thermal ALD of Cu on Cu(111) from Cu(acac)2, then H2 (doses: 10 Pa for 2 s then 100 Pa for 10 s, with 5 s purges, acac: acetylacetonate) was studied in a mean-field microkinetic model on r²SCAN+rVV10//rev-vdW-DF2 (worse than guessing on published processes) (remark: this model missed its lab check; the precursor already loosens a ligand as it lands; the model has no sink for the precursor's carbon, so any that stays limits growth; self-limited growth), where its net Cu loading per cycle at T = 100 °C equals 0.40 atoms/nm², its net Cu loading per cycle at T = 300 °C equals 2.0 atoms/nm² and its net Cu loading per cycle at T = 400 °C equals 3.2 atoms/nm².